Computed values

the gas-phase dissociative electron attachment e⁻ + MoFCl4 → MoCl4 + F⁻ by ωB97M-V//ωB97X-D3(BJ) (remark: not checked against measurements) => thermochemical threshold energy at 0 K -0.13 eV